compound, symmetry, functional, theoretical energy gap [eV]
Ga3AlSeTe2S3, Cm, HISS, 0.88